Computed values

When HCHO* → HCO* + H* on Ru(0001) with 1.3 1,5-cyclooctadiene molecules per nm² preadsorbed (1.59 nm² cell, cod: 1,5-cyclooctadiene) is calculated with rev-vdW-DF2 (remark: this method missed its lab check on clean surfaces' barriers; any barrier to entering the layer is left out), the transition-state energy referenced to the vapour-phase reactant is -1.19 eV.
When the gas-phase insertion SiH(CH3)3 + SiCl2 → CH3SiH(CH3)SiCl2CH3 is calculated with transition-state theory with Eckart tunneling on ωB97M-V//ωB97X-D3(BJ) (remark: this method missed its lab check on rates; may be far slower at low pressure), the log10 k at 100 °C (high-pressure limit, k in cm³ molecule⁻¹ s⁻¹) is -30.5, the log10 k at 200 °C (high-pressure limit, k in cm³ molecule⁻¹ s⁻¹) is -27.3, the log10 k at 300 °C (high-pressure limit, k in cm³ molecule⁻¹ s⁻¹) is -25.1 and the log10 k at 400 °C (high-pressure limit, k in cm³ molecule⁻¹ s⁻¹) is -23.6.
We ran r²SCAN+rVV10 on a free-standing (100) film of 6 cation layers cut from polar orthorhombic (Pca21) Hf0.5Zr0.5O2 (polar axis c, Hf and Zr in alternate planes, at +3% biaxial strain, bare) (remark: not checked against measurements; it may have no barrier to the lower form; only metastable) and found that its σ_surf along the 5.19 Å cell vector (tension-positive convention) is -2.97 N/m, its surface stress ⊥ 5.19 Å cell edge (+ tensile, − compressive) is -3.54 N/m and its magnitude of the surface stress f_xy (x along the 5.19 Å cell edge) is 0.89 N/m.
We ran r2SCAN on (111) cleavage through a layer of interstitial H in rhodium in Fm3̄m (5.33 H per nm² or 1 per 3 primitive cells of the plane, neutral cell, cut between atomic planes 2.19 Å apart) (remark: r2SCAN probably overstates the clean faces' magnetism) and found that its rigid separation energy in the large-separation limit is 3.970 J/m^2.